Computed values

the reaction MoOF4* → MoF4* + O* on Mo(110) precovered with 10.7 CO per nm², 1.12 nm² cell by optB88-vdW//rev-vdW-DF2 (remark: the same calculation in rev-vdW-DF2 missed its lab check on clean surfaces' barriers; the barrier may be far too high, as the path may not begin at the reactant's lowest pose; the saddle has no imaginary mode on a rigid slab; it binds differently on the clean surface) => energy of the transition state less that on the clean surface, both relative to the gas 3.21 eV
amorphous SiO2 with 1.4 free OH per nm², etch step (*O)SiF3 + HF(g) → *OH + SiF4(g) (HF breaking the last Si-O back bond, with a neighbouring group of the surface as the proton's relay; once the site has reacted with 2 HF), at the Si that starts bonded to F at 1.56, F at 1.57, F at 1.58 and O at 1.59 Å, whose 1.59 Å bond breaks, 1.45 nm² cell by HSE06-D3(BJ)//r2SCAN+rVV10 with a CCSD(T) cluster correction (remark: r2SCAN+rVV10 missed its lab check on barriers; a higher saddle may lie on the way; one patch of a glass that a learned potential made; one site of one small amorphous model; the saddle covers only a later part of the step; the saddle covers only part of the step; the surface is metastable, as it has a lower form) => reverse barrier (from the adsorbed products) 2.03 eV
cubic purple gold (AuAl<sub>2</sub>) in Fm-3m, cubic, vacancy-mediated lanthanum diffusion, on the Al sublattice, in a pair with one Al vacancy by PBEsol on r2SCAN geometries (remark: the same calculation in r2SCAN missed its lab check; an upper bound) => activation energy of diffusion at a fixed vacancy concentration -0.54 eV
free-standing (011) slab of polar orthorhombic (Pca21) Hf<sub>0.5</sub>Zr<sub>0.5</sub>O<sub>2</sub> with 12 cation layers, polar axis: c, ordering: alternate Hf and Zr planes, adsorbates: none by r2SCAN on r2SCAN+rVV10 geometries (remark: not checked against measurements; includes the effect of the field from its faces' net charge; it may have no barrier to the lower form; only metastable) => excess energy per surface area (mean of both faces, relative to the crystal) 2.006 J/m², energy relative to the bulk monoclinic (P21/c) phase 445.8 meV per cation